Computed values

[DFT-r2SCAN] Cu3O4Zn (No. 2): site magnetic moment (max.) = 0.59 Bohr magnetons, volume magnetization μ0M = 0.00 T, energy of the lowest non-ferromagnetic order relative to the ferromagnetic state = -55 meV per magnetic atom
[r2SCAN+rVV10] FeIMnSe2 (No. 160): site magnetic moment (max.) = 4.25 Bohr magnetons, volume magnetization μ0M = 0.00 T, energy of the lowest non-ferromagnetic order relative to the ferromagnetic state = -258 meV per magnetic atom
[DFT-r2SCAN] CrIr2Ag (P4/mmm): site magnetic moment (max.) = 2.65 Bohr magnetons, volume magnetization μ0M = 0.12 T, absolute DOS spin polarization at EF = 13 %, energy of the lowest non-ferromagnetic order relative to the ferromagnetic state = -146 meV per magnetic atom
[DFT-PBEsol] Co4Ge2Zr (No. 136) (remark: the magnetic order is undecided): site magnetic moment (max.) = 0.47 Bohr magnetons, volume magnetization μ0M = 0.23 T, absolute DOS spin polarization at EF = 10 %, energy of the lowest non-ferromagnetic order relative to the ferromagnetic state = 0.0 meV per magnetic atom
[DFT-r2SCAN] Fe4LiNb2P4Sc (No. 51): site magnetic moment (max.) = 2.42 Bohr magnetons, volume magnetization μ0M = 0.00 T, absolute DOS spin polarization at EF = 0.00 %, energy of the lowest non-ferromagnetic order relative to the ferromagnetic state = -17.9 meV per magnetic atom
[DFT-r2SCAN] La2TiAu4O2 (Cmcm) (remark: the magnetic order is undecided): site magnetic moment (max.) = 1.04 Bohr magnetons, volume magnetization μ0M = 0.08 T, absolute DOS spin polarization at EF = 41 %, energy of the lowest non-ferromagnetic order relative to the ferromagnetic state = 1 meV per magnetic atom
[DFT-r2SCAN] KCuMoO4(OH) (Pnma): site magnetic moment (max.) = 0.65 Bohr magnetons, volume magnetization μ0M = 0.00 T, energy of the lowest non-ferromagnetic order relative to the ferromagnetic state = -22 meV per magnetic atom
[r2SCAN+rVV10] PtS4Sc2 (No. 166) (remark: the magnetic order is undecided): site magnetic moment (max.) = 0.89 Bohr magnetons, volume magnetization μ0M = 0.16 T, absolute DOS spin polarization at EF = 46 %
[r2SCAN+U] LiNiO2 (I41/amd): site magnetic moment (max.) = 0.98 Bohr magnetons, volume magnetization μ0M = 0.00 T, energy of the lowest non-ferromagnetic order relative to the ferromagnetic state = -7 meV per magnetic atom
[DFT-r2SCAN] CuO3Zn2 (No. 131): site magnetic moment (max.) = 0.62 Bohr magnetons, volume magnetization μ0M = 0.00 T, energy of the lowest non-ferromagnetic order relative to the ferromagnetic state = -17 meV per magnetic atom
[DFT-r2SCAN] MnS3Sr2 (No. 62): site magnetic moment (max.) = 4.06 Bohr magnetons, volume magnetization μ0M = 0.00 T, energy of the lowest non-ferromagnetic order relative to the ferromagnetic state = -67.7 meV per magnetic atom
[r2SCAN+U] FO4V3 (No. 9): site magnetic moment (max.) = 1.48 Bohr magnetons, volume magnetization μ0M = 0.00 T, energy of the lowest non-ferromagnetic order relative to the ferromagnetic state = -18.3 meV per magnetic atom
[DFT-r2SCAN] Al2Mn5Si3 (No. 139): site magnetic moment (max.) = 3.37 Bohr magnetons, volume magnetization μ0M = 0.00 T, absolute DOS spin polarization at EF = 0.00 %, energy of the lowest non-ferromagnetic order relative to the ferromagnetic state = -78 meV per magnetic atom
[r2SCAN+U] BaCrMnO6 (No. 11): site magnetic moment (max.) = 2.51 Bohr magnetons, volume magnetization μ0M = 0.00 T, energy of the lowest non-ferromagnetic order relative to the ferromagnetic state = -7 meV per magnetic atom
[DFT-r2SCAN] Cu2Ru2O5 (P1): site magnetic moment (max.) = 0.99 Bohr magnetons, volume magnetization μ0M = 0.02 T, absolute DOS spin polarization at EF = 1 %
[r2SCAN+U+rVV10] CrF8Ti (No. 14) (remark: the magnetic order is undecided): site magnetic moment (max.) = 1.55 Bohr magnetons, volume magnetization μ0M = 0.19 T, energy of the lowest non-ferromagnetic order relative to the ferromagnetic state = 0.0 meV per magnetic atom